First-principles data

crystal	symmetry	functional	result
ScBi$_2$SbS$_6$	P1	DFT-PBEsol	average electron effective mass 0.55 m₀
ordered AlP$_{0.75}$As$_{0.25}$	P$\bar{4}$m2	GFN1-xTB (tight binding)	mean atomic volume 21.5 Å^3/atom
LaTeO	I4/mmm	DFT-PBEsol	lowest ω$_{opt}$(Γ) (< 0 if imaginary) 48.12 cm⁻¹; isotropic average of the lattice thermal conductivity tensor at 300 K 5.689 W m⁻¹ K⁻¹; in-plane (⊥ c) lattice thermal conductivity at 300 K 7.262 W m⁻¹ K⁻¹; c-axis phonon thermal conductivity κ$_{ph}$ at T = 300 K 2.543 W m⁻¹ K⁻¹; κ$_l$,avg (300 K, no isotope scattering) 5.773 W m⁻¹ K⁻¹
intermetallic Cs$_4$Cu$_3$Ag	Pmm2	BEEF-vdW	heat of formation 0.14 eV/atom